Computed values

According to r2SCAN, h-ScN has a calculated Eg of 0.81 eV. When ScN (Fm-3m) is measured, the band gap is 0.9 eV.
According to HSE06, Ca3 Pd2 (Immm) has a lowest q = 0 optical phonon frequency ν_opt (minus sign if imaginary) of 57.41 cm⁻¹.